Ba2Ga3Ge (Fmmm) was studied in r2SCAN, where its real part of the relative permittivity at 633 nm equals 2.5 and its imaginary permittivity ε″ at 633 nm equals 17. BaYAuSi3 (Fmmm, #69) was studied in r2SCAN, where its real part of the relative permittivity at 633 nm equals 11 and its imaginary permittivity ε″ at 633 nm equals 19. Within r2SCAN, Rh4CuAl3 (Pmmm, #47) is found to have a real part of the relative permittivity at 633 nm of -0.41 and an imaginary permittivity ε″ at 633 nm of 22. Within r2SCAN, ScHfZr2As4 (P2/m, #10) is found to have a real part of the relative permittivity at 633 nm of 3.7 and an imaginary permittivity ε″ at 633 nm of 9.2.